Calculated properties

Compound & Symmetry & System & Functional & Remark & Result \\
\hline
H/Si(110) at a coverage of one H on each first-layer Si & - & reaction Si-H* + InMe3 → Si-InMe2* + CH4 (ligand exchange on a hydrogen-ended surface), simulation box cross-sectional area: 1.25 nm2 & r²SCAN+rVV10 & not checked against measurements & E(pre-reaction complex) − E(surface) − E(gas-phase reactant) -0.45 eV; ΔE from infinitely separated reactants to infinitely separated products -1.23 eV; ΔE$_{rxn}$ from separated reactants to products still adsorbed on the surface -1.34 eV; energy cost of releasing the product molecule from the surface into the gas phase 0.11 eV \\
cluster of 3 cobalt atoms on hydroxylated monoclinic HfO$_2$(-111) with 2.3 terminal OH per nm² and 2.3 bridging OH per nm² & - & lowest-energy structure found, unreacted with the surface & r²SCAN+rVV10 & this method missed its lab check; rests on an intact structure that is metastable against reacting with the surface; the reference is hcp Co, though this method puts fcc lower & formation energy per atom with respect to bulk metal 2.01 eV \\
α-cristobalite SiO2(101) with 4.9 Si-CH3 per nm² & - & etch step (*O)3Si(CH3) + HF(g) + HF(g) → (*O)2SiF(CH3) + *OH + HF(g) (HF breaking the Si-O back bond, with a second HF as the proton's relay), 1.63 nm² cell & HSE06-D3(BJ)//r²SCAN+rVV10 with a CCSD(T) cluster correction & not checked against measurements & total binding energy of the two coadsorbed reactants relative to the free molecules and surface (negative if bound) -0.77 eV; relative energy of the separated products (separated reactants = 0) 0.65 eV; E(adsorbed products) − E(separated reactants) 0.50 eV \\
amorphous gallium zinc oxide with an atomic Ga:Zn ratio of 1:1 & - & Zn atom (neighbours O at 1.92, 2.11 and 2.14 Å; H at 1.57 Å; nearest metal Ga at 2.85 Å; 1.57 Å from the defect) at an O vacancy holding one H (charge -1; as H on metal; the missing O was bonded to 1 Ga and 2 Zn; nearest metals Zn at 1.5 Å, Zn at 2.1 Å, Ga at 2.7 Å, Ga at 2.9 Å and Ga at 3.4 Å) & r²SCAN ΔSCF & not checked against measurements; a learned potential made the glass; metals trap two of the electrons; without the cell's charged background, about 0.2 eV higher per unit of positive charge & core-electron binding energy shift ΔCEBE of Zn 2p from the Zn mean in the defect-free film 0.33 eV \\
single W adatom on the Ru_0.75Mg_0.25 top layer of Ru(0001) & - & - & PBEsol & the added element's arrangement is assumed & energy change on exchange with a surface atom -1.526 eV \\
a-InGaZnO (In:Ga:Zn = 5:1:6) & - & O atom (bonded to 2 In and 2 Zn; to 1 In and 3 Zn without the defect; 2.29 Å from the defect) at an O vacancy with one H 2.7 Å away (charge -1; as H on metal; the missing O was bonded to 1 In and 3 Zn; the metals nearest to the vacant site are Zn at 1.6 Å, Zn at 1.8 Å, In at 2.0 Å, Zn at 2.2 Å and Zn at 3.1 Å) & HSE06 on r²SCAN geometries & such values missed their lab check; a learned potential made the glass; it may ionize in a larger cell; metals trap two of the electrons, and in HSE06 such forms are almost never as stable as charge +1 & ¹⁷O NMR quadrupolar coupling parameter C_Q 2.99 MHz \\
amorphous gallium zinc oxide with an atomic Ga:Zn ratio of 2:1 & - & O atom (bonded to 2 Ga and 1 Zn; 3.67 Å from the defect) at an O vacancy (charge +2; the missing O was bonded to 2 Ga and 1 Zn; nearest metals Zn at 2.2 Å, Ga at 2.9 Å, Ga at 3.4 Å, Ga at 3.4 Å and Zn at 3.4 Å) & r2SCAN & not checked against measurements; a learned potential made the glass; includes a lasting rearrangement of the glass; without the cell's charged background, about 0.2 eV higher per unit of positive charge; with the core hole its sign may differ & O 1s XPS binding energy shift (initial-state approximation) referenced to the mean of all O sites in the defect-free film -0.49 eV; O 1s BE shift (initial state only, same atom, defective minus pristine) -0.19 eV \\
4H-CSi & - & Pd$_\text{Si}$, 4H polytype, charge -2, spin 1, on the hexagonal site of Si, about C3v symmetry, nucleus: C with 3 Si at 1.81 to 1.83 Å and 1 Pd at 2.09 Å, 2.09 Å from the atom with the most spin, mean of 3 alike & r²SCAN on HSE06 geometries & the ground state is unsure & Voronoi spin population of the atom 0.243 electrons \\
pristine W(110) & - & N atom (bonded to N, and to 3 W of the surface) of intact adsorbed N2O, at a coverage of 0.88/nm² & r²SCAN ΔSCF on r²SCAN+rVV10 geometries & its lab check passed, but had no case like this; at best metastable, as a reacted form is lower & N 1s BE (vs. E$_F$, one-point calibration to experiment) 397.82 eV \\
wurtzite AlN & No. 186 & Hf$_\text{Al}$–Hf$_\text{Al}$ pair, charge -1, spin 1/2, about Cs symmetry, nucleus: Al with 4 N at 1.86 to 1.90 Å, 3.14 Å from the atom with the most spin, mean of 2 alike & r²SCAN on HSE06 geometries & the isotropic part lacks core polarization & a$_{iso}$(²⁷Al) 11.0 MHz; ²⁷Al dipolar hyperfine coupling b (A$_∥$ = a$_{iso}$ + 2b) 0.18 MHz \\
sinoite (N$_2$OSi$_2$) & - & Cr$_\text{Si}$, charge 0, spin 1, about C1 symmetry, nucleus: Cr with 1 O at 1.73 Å and 3 N at 1.82 to 1.84 Å, part of the defect and with the most spin & r²SCAN on HSE06 geometries & not checked against measurements & ⁵³Cr quadrupole coupling constant -4.49 MHz \\
gas-phase conversion of Ti(CH$_3$)Cl$_3$ to Ti(CH$_3$O)(CH$_3$)Cl$_2$ via protonolysis by CH$_3$OH with release of HCl & - & - & transition-state theory with Eckart tunneling on CCSD(T)//ωB97X-D3(BJ) & the same calculation in ωB97M-V missed its lab check on rates; its basis overbinds saddles with such heavy atoms, so the barrier is probably too low & log10 of the high-pressure-limit rate constant (cm³ molecule⁻¹ s⁻¹) at 100 °C -16.8; log10 of the high-pressure-limit rate constant (cm³ molecule⁻¹ s⁻¹) at 200 °C -16.2; log10 of the high-pressure-limit rate constant (cm³ molecule⁻¹ s⁻¹) at 300 °C -15.8; log10 of the high-pressure-limit rate constant (cm³ molecule⁻¹ s⁻¹) at 400 °C -15.5 \\
amorphous indium zinc oxide with an atomic In:Zn ratio of 1:2 & - & O atom (bonded to 2 In and 2 Zn; 3.08 Å from the defect) at an O vacancy with one H 2.9 Å away (charge -1; as H on metal; the missing O was bonded to 4 Zn; the metals nearest to the vacant site are Zn at 1.5 Å, Zn at 1.6 Å, Zn at 1.8 Å, Zn at 2.3 Å and Zn at 3.2 Å) & r2SCAN & such values missed their lab check; a learned potential made the glass; it may ionize in a larger cell; metals trap two of the electrons, and in HSE06 such forms are almost never as stable as charge +1; the sign means little, as η is near 1 & ¹⁷O NMR quadrupolar coupling parameter C_Q 2.08 MHz; asymmetry parameter η of the electric field gradient tensor 0.97 \\
the aqueous cleavage of the Ge-O bond of Ge(OH)3-OSiH3 (a cluster model of SiGe's oxide) by HF & - & 4 further explicit waters, etchant at 1 mol/L, associative path & ωB97M-V/SMD//B3LYP-D4 & this method missed its lab check & in vacuo electronic energy contribution to the free energy of activation at 25 °C -59.7 kJ/mol; continuum solvation correction ΔΔG_solv to the free-energy barrier at 25 °C 28.2 kJ/mol; ΔZPE term of the free-energy barrier ΔG‡ at 25 °C 10.4 kJ/mol; thermal enthalpy contribution to ΔG‡ at 25 °C -3.5 kJ/mol; −TΔ‡S (25 °C) 63.5 kJ/mol \\
gaseous ZrOCl2 & - & name: dichlorooxozirconium & G0W0@ωB97X-D3(BJ)//ωB97X-D3(BJ) & not checked against measurements & binding energy of occupied level 1, counted from the highest, with levels of like energy grouped 11.6 eV; binding energy of occupied level 2, counted from the highest, with levels of like energy grouped 12.1 eV; binding energy of occupied level 3, counted from the highest, with levels of like energy grouped 12.5 eV; binding energy of occupied level 4, counted from the highest, with levels of like energy grouped 12.7 eV; binding energy of occupied level 5, counted from the highest, with levels of like energy grouped 13.4 eV; binding energy of occupied level 6, counted from the highest, with levels of like energy grouped 13.4 eV \\
amorphous gallium zinc oxide with an atomic Ga:Zn ratio of 1:2 & - & O atom (neighbours Ga at 1.89 Å (which has 4 O), Zn at 1.91 Å (3 O), Zn at 2.08 Å (4 O), Zn at 2.11 Å (4 O); 2.95 Å from the defect) at an O vacancy holding one H (charge +1; as H on metal; the missing O was bonded to 1 Ga and 2 Zn; nearest metals Ga at 1.8 Å, Zn at 1.9 Å, Zn at 2.6 Å, Zn at 3.4 Å and Ga at 3.4 Å) & r2SCAN & not checked against measurements; a learned potential made the glass; without the cell's charged background, about 0.2 eV higher per unit of positive charge; with the core hole its sign may differ & O 1s XPS binding energy shift (initial-state approximation) referenced to the mean of all O sites in the defect-free film 0.67 eV; O 1s BE shift (initial state only, same atom, defective minus pristine) 0.27 eV \\
structurally distorted (100)-oriented cubic TaN with a bare surface & - & C atom (bonded to H, C and N, and to Ta of the surface; one of 2 alike) of intact adsorbed pyrrole, at a coverage of 0.65/nm² & r²SCAN+rVV10 & the thin slab distorts; the surface is metastable, as it has a lower form & r(C-H) 1.10 Å; internuclear distance of the carbon-carbon bond 1.48 Å; r(C-N) 1.55 Å; r(C_ads–Ta_surf) 2.29 Å; vertical distance above the highest heavy atom of the adsorbate-free surface 1.5 Å \\
surface W vacancy on C11b WSi$_2$(112) with Si termination & - & surface atoms displaced to the lowest-energy structure found in the as-cut cell & PBEsol + transition-state theory with r²SCAN vibrations & the same calculation in r2SCAN missed its lab check on pure metals' adatoms; its lowest form is Si vacancy plus W vacancy plus Si adatom; a lower path may exist; may depend on the cell's size; this form of the face wouldn't be stable in equilibrium; may not be converged with the cell's size; an unusually large prefactor, for which the harmonic approximation is untested & log10 surface mass diffusivity δD [cm³/s], stoichiometric crystal, across [11-1], 100 °C -83.2; log10 surface mass diffusivity δD [cm³/s], stoichiometric crystal, across [11-1], 300 °C -56.2; log10 surface mass diffusivity δD [cm³/s], stoichiometric crystal, across [11-1], 400 °C -48.8 \\
a-InGaZnO (In:Ga:Zn = 2:1:2) & - & In atom (bonded to 5 O; 3.99 Å from the defect) at an O vacancy (charge +2; the missing O was bonded to 1 In and 3 Zn; nearest metals Zn at 1.9 Å, Zn at 2.4 Å, Zn at 2.4 Å, In at 2.6 Å and Zn at 3.1 Å) & r2SCAN & not checked against measurements; a learned potential made the glass; without the cell's charged background, about 0.2 eV higher per unit of positive charge; with the core hole its sign may differ & In 1s XPS binding energy shift (initial-state approximation) referenced to the mean of all In sites in the defect-free film 0.72 eV; In 1s BE shift (initial state only, same atom, defective minus pristine) 0.19 eV \\
clean monoclinic ZrO$_2$(001) & - & ordered monolayer of the sulfonic acid C6H6O3S (R-SO3H → RSO3* + H*, R = phenyl, H* on a surface anion), packing density 2.48 molecules/nm², 2 per supercell & rev-vdW-DF2 & includes a rearrangement of the surface & ⟨N$_{bonds}$⟩ (molecule–surface) 2.5 per molecule; average O(molecule)–Zr(surface) bond distance 2.36 Å \\
cubic CaF$_2$ & - & N$_\text{i}$, in the energetically most favorable arrangement on its migration route & PBEsol & a rival form or path lies close; the supercell may bias an open shell's anisotropy; not checked against measurements & algebraically smallest eigenvalue of P$_{ij}$, the elastic dipole tensor, in the -1 charge state with E$_F$ at the valence-band edge (positive if the crystal expands) 3.8 eV; middle eigenvalue of the elastic dipole tensor, charge state -1, E$_F$ at the valence band maximum (positive for lattice expansion) 8.2 eV; P$_{max}$(q = -1, E$_F$ = E$_{VBM}$), largest eigenvalue of the elastic dipole tensor (positive = expansion) 8.8 eV \\
hexagonal La2O3 & P-3m1 & Cr on La's site, net spin 4 μB at charge -1 and 5 μB at charge -2, in a metastable form at charge -1 & HISS & one charge is never the lowest (negative U); the spin is unsure; such barriers missed their lab check, and real ones can be far lower & classical barrier for electron capture at charge state -1 (configuration-coordinate diagram) 0.03 eV; Marcus barrier height for electron trapping at the defect with charge -1 0.05 eV \\
gas-phase dissociation BMe3(OMe2)⁺ → BMe2(OMe2)⁺ + CH3 & - & - & ωB97M-V//ωB97X-D3(BJ) & not checked against measurements & dissociation energy D_0 0.08 eV \\
amorphous In-Ga oxide (In:Ga = 2:1) & - & O atom (bonded to 4 In; 2.93 Å from the defect) at interstitial H (charge -1; as H on metal; nearest metals In at 1.8 Å, In at 1.9 Å, In at 2.9 Å, In at 3.0 Å and Ga at 3.7 Å) & r2SCAN & such values missed their lab check; a learned potential made the glass; usually not the lowest form at this charge; the sign means little, as η is near 1 & ¹⁷O NMR quadrupolar coupling parameter C_Q -1.67 MHz; asymmetry parameter η of the electric field gradient tensor 0.94 \\
monoclinic Ga$_2$O$_3$ & - & Ge$_\text{Ga}$–Be$_\text{Ga}$ pair, charge +1, at a 4-fold site of Ga, C1 symmetry, atom: the defect's Be, with 4 O as neighbours & r2SCAN & - & largest principal self-force constant with all other atoms frozen 14.7 eV/Å²; self-force constant along the middle principal axis with the rest of the lattice frozen 12.2 eV/Å²; smallest eigenvalue of the on-site force-constant matrix with all other atoms held fixed 4.98 eV/Å² \\
CH$_3$CH$_2$OH* dissociation to CH$_2$CH$_2$OH* and H* on the PhEt-covered Mo(110) surface (1.7 PhEt/nm²) & - & 1.75 nm² cell, PhEt: ethylbenzene & harmonic transition-state theory on optB88-vdW//rev-vdW-DF2 & the same calculation in rev-vdW-DF2 missed its lab check on clean surfaces' barriers; the search may have missed a lower arrangement of the layer & 200 °C forward rate constant, log10(k/s⁻¹) 4.9; 300 °C forward rate constant, log10(k/s⁻¹) 6.1; 400 °C forward rate constant, log10(k/s⁻¹) 6.9; log10 of the reverse rate constant in s⁻¹ at 300 °C, per site at unit coverages 2.5 \\
aqueous cleavage of the Si-Si bond of SiF-Si at a corner of a ten-atom cage cut from silicon and capped with H, as on a (111) face (a cluster model of silicon) by water (helped by NH3) & - & 3 added explicit waters, c(etchant) = 1 mol/L, along the associative path & ωB97M-V/SMD//B3LYP-D4 & this method missed its lab check & free energy of activation ΔG$_{act}$ (25 °C, max. rise from reactants or any prior minimum) 49.8 kJ/mol; log10 of the per-bond transition state theory rate in s⁻¹ at 25 °C in 1 M etchant 4.1; base-10 logarithm of the second-order rate constant per bond in L/(mol·s) from the Eyring equation at 25 °C and infinite dilution 4.1 \\
interstitial O in the HfO$_2$/Si(001) interface region & - & HfO$_2$ on the lower Si(001) face, interface 2, 0.9 Å into the Si, bonded to 2 Si for q = 0, to 2 Si for q = -2 & HSE06 & one site in one model; shallow levels aren't counted & stable defect charge state q from VBM to CBM of Si 0.00 e \\
Ta2AlC & P63/mmc & Os on Ta's site & r2SCAN & not checked against measurements & Os impurity formation energy, referenced to bulk Os and bulk Ta 2.15 eV \\
CH$_3$N(CH$_3$)CHCH$_2$(ads) → N(CH$_3$)$_2$(ads) + CH$_2$CH(ads) on NiAl(100) with Al termination & - & - & RPBE//rev-vdW-DF2 & not checked against measurements & reaction energy relative to isolated adsorbed species, without coadsorbate interactions -0.53 eV \\
B3 AlAs & - & Ta$_\text{Al}$, defects of charge +2 at 1 × 10²⁰ cm⁻³, no scattering by free electrons or holes & PBEsol (partly with r²SCAN force constants) + T-matrix and Boltzmann transport & the same calculation in r2SCAN missed its lab check on dopants that give free carriers; the defect's scattering is probably a little low; from a small supercell, whose images affect the defect strongly & average phonon-defect scattering rate at 0.5 THz 0.15 ns⁻¹; average phonon-defect scattering rate at 1 THz 3.8 ns⁻¹; average phonon-defect scattering rate at 1.5 THz 75 ns⁻¹; average phonon-defect scattering rate at 2 THz 150 ns⁻¹; average phonon-defect scattering rate at 3 THz 82 ns⁻¹; average phonon-defect scattering rate at 4 THz 73 ns⁻¹ \\
β-Si$_3$N$_4$(0001) with 6.0 NH$_2$/nm² and 6.0 NH/nm² & - & band of the skeletal bend at CH bonded to two C (the 3rd highest in wavenumber of 3 such; one mode per cell) at the reacting site after the step N-H* + SiPh(OMe)3 → N-SiPh(OMe)2* + MeOH, computational cell 1.5 nm² in area & r²SCAN+rVV10 & the product may have lower forms; less sure, as it couples to atoms that were held & proportion of the band due to the named motion 55 % \\